{"compound": "4H-carborundum", "system": "complex of substitutional gallium on the silicon site and substitutional sulfur on the carbon site (Ga_{Si}–S_{C}), 4H polytype, charge 0, spin 1/2, on the hexagonal site of C and the hexagonal site of Si, about C1 symmetry, nucleus: Ga with 3 C at 1.94 to 1.95 Å and 1 S at 2.28 Å, part of the defect, 3.63 Å from the atom with the most spin", "method": "HSE06", "remark": "may not be the lowest state of this charge; the cell is far too small for this state; sensitive to the k-mesh", "⁶⁹Ga nuclear quadrupole coupling eQV_zz/h [MHz]": 69.9, "electric field gradient asymmetry parameter": 0.05, "N↑ − N↓ in the atom's Voronoi cell [electrons]": 0.000}
{"compound": "isolated slab of 4 cation layers cleaved from bulk rutile GeO2 (P42/mnm) along the (110) plane", "system": "2×1 cell, with 2 HF taken up on each face per 36 Å² cell", "method": "r2SCAN+rVV10", "remark": "not checked against measurements", "mean effective coordination number CN_eff for cation plane 1 from the top surface and its counterpart from the bottom surface": 5.9, "mean effective coordination number CN_eff for cation plane 2 from the top surface and its counterpart from the bottom surface": 6.0}
{"compound": "densified amorphous SiO2", "system": "reaction Si-O + H2 → Si-H + H-O of one molecule with one Si-O bond, at one 1.62 Å bond picked as typical, with the attacked Si bonded to 4 O, and the leaving O to 2 Si at an angle of 137° to the bond", "method": "transition-state theory on r2SCAN+rVV10", "remark": "not checked against measurements; the glass is a bond-switching model; no tunnelling or back reaction", "log₁₀ A (pre-exponential factor A in s⁻¹, with zero-point correction, 900 °C)": 11.8}
{"compound": "gaseous Cu(acac)(PMe3)", "system": "name: (acetylacetonato)(trimethylphosphine)copper", "method": "ωB97X-D3(BJ)", "distance from the copper centre to a ligand oxygen atom [Å]": 1.985, "Cu–P distance [Å]": 2.158, "angle O-Cu-O [degrees]": 95, "smallest angle between Cu–O and Cu–P bonds at the same Cu atom [degrees]": 132, "maximum bond angle θ(O-Cu-P) [degrees]": 133}
{"compound": "MoN (molybdenum mononitride)", "space_group": "Pnma, no. 62", "system": "vacancy-mediated chromium diffusion, on Mo's site, paired with a vacancy of Mo, axes b < c < a", "method": "RPBE on r2SCAN geometries", "remark": "not checked against measurements; the perfect host can distort, which makes this less sure", "vacancy–solute binding energy, positive for attraction [eV]": 0.11}
{"compound": "adsorbate-free Mo(110)", "system": "C atom (bonded to 3 H and C; one of 6 alike) of intact adsorbed 2,2,6,6-tetramethyl-3,5-heptanedione (enol), coverage 0.65 per nm²", "method": "RPBE ΔSCF on r2SCAN+rVV10 geometries", "remark": "its lab check passed, but had no case like this", "C 1s BE (vs. E_F, one-point calibration to experiment) [eV]": 284.91}
{"compound": "Sr-substituted wurtzite Zn0.67Mg0.33O (16.7% cation-site substitution)", "system": "stress-free, one quasi-random Zn24Mg16Sr8O48 cell, single domain", "method": "HSE06", "remark": "not checked against measurements", "elastic tensor component C11 [GPa]": 158, "elastic tensor component C12 [GPa]": 93, "elastic tensor component C13 [GPa]": 84, "elastic tensor component C33 [GPa]": 151, "elastic tensor component C44 [GPa]": 38}
{"compound": "ZrN (zirconium(III) nitride)", "space_group": "Fm-3m, no. 225", "system": "under a constant hydrostatic tension of 2 GPa, in shear on (110) along [1-10], other stresses relaxed, stress and strain counted from the hydrostatic state", "method": "r2SCAN", "remark": "past the first instability in r2SCAN", "enthalpy change on shearing to 14% strain at constant pressure [meV/atom]": 140.7, "enthalpy change on shearing to 17.5% strain at constant pressure [meV/atom]": 205.7, "enthalpy change on shearing to 21% strain at constant pressure [meV/atom]": 270.5, "enthalpy change on shearing to 24.5% strain at constant pressure [meV/atom]": 332.9}
{"compound": "amorphous In-Ga-Zn-O (In:Ga:Zn = 2:1:2)", "system": "O atom (bonded to 1 In, 1 Ga and 2 Zn; 3.41 Å from the defect) at an O vacancy with one H 2.3 Å away (charge -1; as H on metal; the missing O was bonded to 2 In and 1 Zn; the metals nearest to the vacant site are In at 1.6 Å, In at 1.8 Å, Zn at 2.3 Å, Zn at 2.8 Å and Zn at 3.3 Å)", "method": "r2SCAN", "remark": "such values missed their lab check; a learned potential made the glass; metals trap two of the electrons, and in HSE06 such forms are almost never as stable as charge +1", "oxygen-17 quadrupolar coupling C_Q [MHz]": -1.68, "quadrupolar asymmetry parameter η_Q": 0.56}
{"compound": "wurtzite GaN", "space_group": "P63mc", "system": "S on N's site next to a vacancy of N, charge +1, C1 symmetry, local vibrational mode: the 3rd highest of 3, in a phonon gap", "method": "r2SCAN", "remark": "its lab check passed, but had no case like this", "mode frequency (harmonic) [cm^-1]": 364, "vibrational frequency in the harmonic approximation with the defect's sulfur-32 replaced by sulfur-34 [cm^-1]": 356}
{"compound": "F-43m GaAs host with lead incorporated at 3.12% of the gallium lattice positions (6.9×10²⁰ cm⁻³)", "system": "periodic array of neutral dopants, at the undoped r2SCAN lattice", "method": "r2SCAN", "remark": "not checked against measurements", "calculated bandgap shift caused solely by the dopants' lattice strain [eV]": -0.121}
{"compound": "TS for inward diffusion of C into the stepped Rh(211) surface", "system": "1.4 C atoms/nm², between its most stable site on the surface and that up to 2.15 Å deep", "method": "rev-vdW-DF2", "maximum displacement of the host atoms [Å]": 0.70, "deformation energy E_def of the host lattice [eV]": 1.35}
{"compound": "amorphous ternary oxide containing indium and gallium in a mole ratio of 2 to 1", "system": "O atom (bonded to 3 In and 1 Ga; 3.99 Å from the defect) at an O vacancy (charge 0; the missing O was bonded to 4 In; nearest metals In at 1.6 Å, In at 2.2 Å, In at 2.2 Å, In at 2.6 Å and In at 3.6 Å)", "method": "r2SCAN", "remark": "not checked against measurements; a learned potential made the glass; with the core hole its sign may differ", "initial-state contribution to the O 1s binding energy shift from the average over O atoms in the defect-free film [eV]": 0.37, "initial-state O 1s core-level shift (CLS) from the same atom's binding energy in the pristine structure [eV]": -0.02}
{"compound": "gas-phase dissociative ionization e⁻ + Sn(Me-amd)2 → Sn(Me-amd)⁺ + Me-amd + 2 e⁻", "system": "Me-amd: N,N'-dimethylacetamidinato", "method": "r2SCAN-D4//ωB97X-D3(BJ)", "remark": "not checked against measurements", "thermochemical onset at 0 K [eV]": 8.69}
{"compound": "Si–N bond scission by NH4⁺/HF2⁻ in water for the Si(OH)F2-NHSiH3 cluster model of silicon nitride", "system": "3 further explicit waters, etchant at 1 mol/L, its parts already together, associative path", "method": "PBE0-D3(BJ)/SMD//B3LYP-D4", "remark": "this method missed its lab check; ωB97M-V's Si-N barriers are far below those from measured etch rates", "effective activation Gibbs energy at 25 °C (maximum rise above the lowest preceding minimum, reactants included) [kJ/mol]": 33.7, "log10 of the pseudo-first-order Eyring rate constant per bond in s⁻¹ at 25 °C and 1 mol/L preassociated etchant": 6.9}
{"compound": "amorphous ternary oxide containing indium and zinc in a mole ratio of 1 to 1", "system": "O atom (bonded to 1 In and 3 Zn; 3.78 Å from the defect) at an O vacancy (charge 0; the missing O was bonded to 1 In and 3 Zn; nearest metals In at 1.9 Å, Zn at 2.0 Å, Zn at 2.3 Å, Zn at 2.4 Å and In at 2.9 Å)", "method": "r2SCAN", "remark": "not checked against measurements; a learned potential made the glass; it may ionize in a larger cell; with the core hole its sign may differ", "initial-state contribution to the O 1s binding energy shift from the average over O atoms in the defect-free film [eV]": -0.27, "initial-state O 1s core-level shift (CLS) from the same atom's binding energy in the pristine structure [eV]": -0.07}
{"compound": "(001)Si/Si4O5N2 structure", "system": "Si atom (bonded to 2 O at 1.62 to 1.67 Å and 1 N at 1.75 Å; 1.4 Å from the defect's centre; 3.4 Å into the amorphous Si4O5N2 from the interface) at an O vacancy (charge 0; 4.7 Å into the amorphous Si4O5N2 from the interface) in a stack", "method": "HSE06 ΔSCF", "remark": "atoms' shifts narrowly missed their lab check; one small model of the interface; the frozen core made Si's shifts 12% too large in test molecules; includes this model's interface dipole", "Si 2p core-level shift relative to the mean binding energy inside defect-free Si [eV]": 2.85}
{"compound": "F-43m GaAs host with zirconium incorporated at 3.12% of the gallium lattice positions (6.9×10²⁰ cm⁻³)", "system": "periodic array of neutral dopants, at the undoped r2SCAN lattice, no spin-orbit coupling", "method": "LAK on r2SCAN geometries", "remark": "not checked against measurements", "calculated energy gap of the pure host crystal [eV]": 1.414}
{"compound": "isolated V adatom on Ir(111)", "method": "transition-state theory on PBEsol with r2SCAN+rVV10's prefactor", "remark": "the same calculation in r2SCAN+rVV10 missed its lab check on barriers", "hopping rate per path in the easiest direction at 25 °C [s⁻¹]": 9300, "hopping rate per path in the easiest direction at 100 °C [s⁻¹]": 550000, "hopping rate per path in the easiest direction at 250 °C [s⁻¹]": 5.9e+07, "hopping rate per path in the easiest direction at 400 °C [s⁻¹]": 7.8e+08}
{"compound": "breakdown of Hf(NH3)F3 already adsorbed on Hf/N-terminated HfN(100) into HfF3* and NH3*", "method": "optB88-vdW//rev-vdW-DF2", "remark": "this method puts whole depositions too far uphill", "ΔE_rxn (species adsorbed separately) [eV]": -0.17}
{"compound": "H-terminated Si(100)-(2×1) (one H per dimer atom)", "system": "etch step (*Si)2(*SiH)Si• + ClF3(g) → (*Si)2(*SiH)SiF + ClF2(g) (the dangling bond taking F from ClF3), 1.18 nm² cell", "method": "r2SCAN+rVV10", "remark": "a structure isn't fully relaxed", "bond length d_Si–F in the product for the bond formed in the reaction [Å]": 1.62}
{"compound": "uncharged 180° domain wall in an SnS-type monolayer of Pb2STe (Pb and S above, Pb and Te below)", "system": "started on a row with an upper metal, two walls per 6 cells", "method": "LDA", "remark": "not checked against measurements; the wall may be at a saddle, and functionals differ widely", "domain wall formation energy (< 0 when stripe domains are lower in energy) [meV/Å]": 13.88, "peak polar displacement between the walls normalised to that of the uniformly polarised layer": 1.01}
{"compound": "gaseous SeH(SH)", "system": "name: hydrido(sulfanyl)selenium", "method": "binary-encounter-Bethe (BEB) theory on G0W0 levels//ωB97X-D3(BJ)", "remark": "not checked against measurements", "electron-impact total ionization cross section (TICS) at 10 eV [Å²]": 0.0921, "electron-impact total ionization cross section (TICS) at 12 eV [Å²]": 0.860, "electron-impact total ionization cross section (TICS) at 15 eV [Å²]": 2.29, "electron-impact total ionization cross section (TICS) at 20 eV [Å²]": 4.62, "electron-impact total ionization cross section (TICS) at 30 eV [Å²]": 7.42, "electron-impact total ionization cross section (TICS) at 50 eV [Å²]": 9.14}
{"compound": "monoclinic ZrO2 (P21/c) alloyed with La and Mo at 12.5% and 6.25% of the metal sites, respectively", "system": "stress-free, one quasi-random Zr26La4Mo2O64 cell", "method": "r2SCAN+rVV10", "remark": "not checked against measurements; the monoclinic phase is strongly distorted", "calculated band gap (counting any defect levels) [eV]": 2.4}